Calculated properties

| formula | symmetry | method | bulk modulus [GPa] |
|---|---|---|---|
| Ga4Ge2TeSe | I-4, tetragonal | PBEsol | 54 |